First-principles data

Hf2NbSe2Te4 (P3m1) / rVV10 / lowest optical phonon at the zone centre (negative if imaginary) 18.46 cm⁻¹
Ni₄TeS₃ (Pm), [100] axis strained uniaxially by +1.5% / r2SCAN+rVV10 / lowest optical phonon at the zone centre (negative if imaginary) 74.21 cm⁻¹